{"compound": "AlAs/Al0.75Ga0.25As on GaAs(001)", "method": "HSE06+SOC", "CBO (Al0.75Ga0.25As relative to AlAs) [eV]": 0.142, "VBO (AlAs relative to Al0.75Ga0.25As) [eV]": -0.152, "calculated band gap Eg of AlAs [eV]": 1.971, "calculated band gap Eg of Al0.75Ga0.25As [eV]": 1.961}